{"formula": "amorphous SiO2–Ta2O5–Al2O3 (75.8 mol% SiO2, 21.1 mol% Ta2O5, 3.1 mol% Al2O3)", "xc": "hybrid DFT (HSE06)", "remark": "a learned potential made the glass", "calculated E_gap (incl. tail states) [eV]": 4.97}
{"formula": "amorphous Al2O3–SiO2–Sc2O3 (38.3 mol% Al2O3, 58.2 mol% SiO2, 3.5 mol% Sc2O3)", "xc": "hybrid DFT (HSE06)", "remark": "a learned potential made the glass", "calculated E_gap (incl. tail states) [eV]": 5.18}
{"formula": "amorphous Si90Sr10 oxynitride with 27% N", "xc": "DFT (r2SCAN)", "remark": "a learned potential made the glass", "calculated E_gap (incl. tail states) [eV]": 3.59}
{"formula": "amorphous Mg50Si50 oxynitride with 6% N", "xc": "DFT (r2SCAN)", "remark": "a learned potential made the glass", "calculated E_gap (incl. tail states) [eV]": 3.73}
{"formula": "amorphous Si oxynitride with 17% N", "xc": "hybrid DFT (HSE06)", "remark": "a learned potential made the glass", "calculated E_gap (incl. tail states) [eV]": 5.22}
{"formula": "amorphous SiO2–La2O3–Al2O3 (75.8 mol% SiO2, 14.3 mol% La2O3, 9.9 mol% Al2O3)", "xc": "DFT (r2SCAN)", "remark": "a learned potential made the glass", "calculated E_gap (incl. tail states) [eV]": 4.26}
{"formula": "amorphous Al0.5Si0.38La0.12O0.93N0.5", "xc": "hybrid DFT (HSE06)", "remark": "a learned potential made the glass", "calculated E_gap (incl. tail states) [eV]": 4.31}
{"formula": "amorphous Si83Ta17 oxynitride with 12% N", "xc": "hybrid DFT (HSE06)", "remark": "a learned potential made the glass", "calculated E_gap (incl. tail states) [eV]": 3.81}